{"compound": "Ba2Rh2Zn", "space_group": "No. 166", "method": "vdW-DF-C09", "remark": "doubtful: it includes the strain energy of another functional's geometry", "formation energy [eV per atom]": -0.20}
{"compound": "BaPbGe2O6", "space_group": "Fm-3m", "method": "DFT-r2SCAN", "formation energy [eV per atom]": -1.94}
{"compound": "MgVO2", "space_group": "No. 12", "method": "DFT-HSE06", "formation energy [eV per atom]": -2.70}
{"compound": "Ba6IrO", "space_group": "P-31m", "method": "DFT-HSE06", "formation energy [eV per atom]": -0.68}
{"compound": "BiSbSTe2", "space_group": "Cm", "method": "DFT-HSE06", "remark": "doubtful: it includes the strain energy of another functional's geometry", "formation energy [eV per atom]": 0.11}
{"compound": "InAlBAs3", "space_group": "No. 156", "system": "ordered P3m1 structure with 50% unlike-atom pairs", "method": "PET-MAD-S 1.6 (machine-learned potential)", "formation energy [eV per atom]": -0.13}
{"compound": "V2TaC2", "space_group": "No. 15", "method": "AM05", "remark": "doubtful: it includes the strain energy of another functional's geometry", "formation energy [eV per atom]": -0.54}
{"compound": "alpha-RuI3", "space_group": "No. 148", "method": "MACE-MPA-0 (machine-learned potential)", "remark": "doubtful: it includes the strain energy of another functional's geometry", "formation energy [eV per atom]": -0.27, "observed": "RuI3 (phase not stated): formation enthalpy -0.17 eV/atom (298 K)"}
{"compound": "NiP", "space_group": "Cmcm", "method": "RPA@r2SCAN", "formation energy [eV per atom]": -0.32}
{"compound": "ordered KBr0.5I0.5", "space_group": "No. 123", "method": "DFT-PBEsol", "formation energy [eV per atom]": -1.74}
{"compound": "HfV6P4", "space_group": "No. 187", "method": "DFT (LDA)", "remark": "doubtful: it includes the strain energy of another functional's geometry", "formation energy [eV per atom]": -0.92}
{"compound": "PbSiAs2", "space_group": "I-42d", "method": "PET-MAD-S 1.6 (machine-learned potential)", "formation energy [eV per atom]": 0.01}
{"compound": "Cu2SnTe3", "space_group": "No. 9", "system": "P1-ordered", "method": "DFT-r2SCAN", "formation energy [eV per atom]": -0.18, "observed": "Cu2SnTe3 (phase not stated): formation enthalpy -118.7 kJ/mol (298 K, EMF)"}
{"compound": "K2LaSbTe3S", "space_group": "Pm", "method": "PET-OMat-S+D3(BJ) (machine-learned potential)", "formation energy [eV per atom]": -1.10}
{"compound": "Ag3InSnBi", "space_group": "No. 146", "method": "DFT-HSE06", "remark": "doubtful: it includes the strain energy of another functional's geometry", "formation energy [eV per atom]": 0.06}
{"compound": "FeCo2Ni", "space_group": "I-4m2", "method": "PET-OMat-S (machine-learned potential)", "formation energy [eV per atom]": -0.02}
{"compound": "NiAu2AgIn2", "space_group": "No. 160", "method": "PET-OMat-S (machine-learned potential)", "formation energy [eV per atom]": 0.00}
{"compound": "Co2NiPd", "space_group": "No. 129", "method": "DFT (LDA)", "formation energy [eV per atom]": 0.06}
{"compound": "NbRe", "space_group": "No. 65", "method": "MACE-MPA-0 (machine-learned potential)", "formation energy [eV per atom]": -0.14}
{"compound": "RbK2Yb3S6", "space_group": "C2/m", "method": "DFT-PBEsol", "formation energy [eV per atom]": -1.63}
{"compound": "YCr4C4", "space_group": "No. 87", "method": "vdW-DF2", "remark": "doubtful: it includes the strain energy of another functional's geometry", "formation energy [eV per atom]": -0.22}
{"compound": "Ti3TaC2N2", "space_group": "No. 166", "method": "DFT-r2SCAN", "remark": "doubtful: it includes the strain energy of another functional's geometry", "formation energy [eV per atom]": -1.45}
{"compound": "ScAu4Sn", "space_group": "F-43m", "method": "DFT (LDA)", "remark": "doubtful: it includes the strain energy of another functional's geometry", "formation energy [eV per atom]": -0.25}
{"compound": "Mn2Sn", "space_group": "P-62m", "method": "DFT-r2SCAN", "remark": "doubtful: it includes the strain energy of another functional's geometry", "formation energy [eV per atom]": 0.11}